Computed values

Au6 Ba1 Sn8 in R-3 | r2SCAN | Ba 5d contribution to N(EF) in states per eV per Ba atom 0.46 | Au 5d contribution to N(EF) in states per eV per Au atom 0.087 | Sn 5s contribution to N(EF) in states per eV per Sn atom 0.071 | Sn 5p contribution to N(EF) in states per eV per Sn atom 0.54
Ba3 Mg1 Zn1 in Cmcm | r2SCAN | 450 nm reflectance 52 % | 550 nm reflectance 55 % | 633 nm reflectance 50 % | 650 nm reflectance 53 %
Y3NiIr in C2/m | r2SCAN | average Bader volume of Y 19.1 Å3 | average Bader volume of Ni 23.4 Å3 | average Bader volume of Ir 34.8 Å3
Ga2 Mn6 Sn4 Y1 in P6/mmm | r2SCAN | Ga 4p electron count per atom (filled states) 2.7 | mean energy of the filled gallium 4p states measured from the Fermi level -2.82 eV | Sn 5s electron count per atom (filled states) 1.5 | mean energy of the filled tin 5s states measured from the Fermi level -7.41 eV | Sn 5p electron count per atom (filled states) 2.9 | mean energy of the filled tin 5p states measured from the Fermi level -3.23 eV
SnGeO4 in Cmmm | r2SCAN | 11 component of the elastic stiffness tensor in Voigt notation 477 GPa | 12 component of the elastic stiffness tensor in Voigt notation 8.3 GPa | 13 component of the elastic stiffness tensor in Voigt notation 211 GPa | 22 component of the elastic stiffness tensor in Voigt notation 472 GPa | 23 component of the elastic stiffness tensor in Voigt notation 117 GPa | 33 component of the elastic stiffness tensor in Voigt notation 478 GPa
Y2RhP in Amm2 | r2SCAN | real part of the relative permittivity at 633 nm 6.9 | dielectric loss factor ε″ at 633 nm wavelength 16
BaCeO3 in Pm-3m | HSE06 | computed E_gap 4.27 eV [measured: BaCeO3 (perovskite, Pnma): band gap 3.2 eV]
Br2 In2 O5 Sr3 in I4/mmm | r2SCAN + SOC | spin splitting of the valence band 0.00 meV | spin-splitting coefficient αVB 0.00 eV Å | energy separation of the spin-split conduction bands 0.00 meV | spin-splitting strength α in the conduction band 0.00 eV Å